DFT results

formula, space group, system, method, remark, ¹⁷⁷Hf Fermi contact hyperfine interaction [MHz], dipolar ¹⁷⁷Hf hyperfine coupling constant T (A∥ = a_iso + 2T) [MHz]
monoclinic HfO2, P21/c, "Ca on Hf's site next to Nb on Hf's site, charge -2, spin 1/2, about C1 symmetry, nucleus: Hf with 7 O at 2.05 to 2.24 Å, 3.41 Å from the atom with the most spin", PBEsol on HSE06 geometries, hardly checked against measurements for such a metal; the isotropic part lacks core polarization, 18.9, 0.37